Computed values

LDA (VWN) gives Ir3Zn (Cmmm) a DOS near E$_F$ (about ±0.2 eV) of 0.862 states/eV per atom and an average v$_F$ of 4.557 10⁵ m/s.

r²SCAN gives NbCo4Ga (F-43m) a volume of 11.9 Å3/atom.

PET-OMAD-S+D3(BJ) (machine-learned potential) gives SiCl$_3$ (No. 148) (at 6 GPa) a volume of 20.8 Å3/atom.

r²SCAN gives HfZrGe (No. 129) a ρ × λ parallel to the c axis of 21.60 10⁻¹⁶ Ω m².

WC gives BaCuGaSn$_2$ (No. 107) (on the lattice of BaPtGaSn2) a DOS near E$_F$ (about ±0.2 eV) of 0.341 states/eV per atom.

GGA-PBEsol gives IrIn$_6$ (No. 123) a min. optical phonon freq. at Γ (imag. as negative) of 32.18 cm^-1.

HSE gives AlBNP (No. 156) (-1% uniaxial strain along [1-100]) a calculated E$_g$ of 2.02 eV.

GAM predicts that Ti2Ir (I4/mcm) has a DOS near E$_F$ (about ±0.2 eV) of 1.782 states/eV per atom.

LDA predicts that ScTaO$_4$ (No. 14) has a formation energy of -3.55 eV per atom.

PBEsol+DMFT predicts that Co$_2$Ga$_3$ (No. 164) has a largest lasting magnetic moment of any d shell in the paramagnetic regime of 0.211 μB, a largest instantaneous d-shell magnetic moment of 1.385 μB and a quasiparticle mass enhancement of 1.410.

r²SCAN predicts that Mg3Zn2Se2Te3 (R3m) has a CBM effective mass of 0.20 m_0.

GGA-PBEsol predicts that SnHgS2 (R3m) (remark: doubtful) has a relative permittivity ε$_r$ (electronic contribution, averaged over directions) of 12.21 and a zero-frequency electronic refractive index (directional average) of 3.494.

GGA-PBEsol gives Al2ZnGeO6 (R3) (on the lattice of Sc2ZnGeO6) a min. optical phonon freq. at Γ (imag. as negative) of 43.11 cm^-1.

r²SCAN predicts that Ta2PdAuAl2 (C2/m) has a DOS near E$_F$ (about ±0.2 eV) of 0.548 states/eV per atom.

HSEsol gives Cs$_2$RhF$_5$ (No. 123) (remark: doubtful) a CBM effective mass of 0.71 m_0.

MACE-MPA-0+D3(BJ) (machine-learned potential) predicts that In$_3$Ga$_2$P$_3$As$_2$ (No. 44) (+2% biaxial strain in the (001) plane) (remark: without LO-TO splitting) has a highest optical phonon frequency at Γ of 329 cm^-1.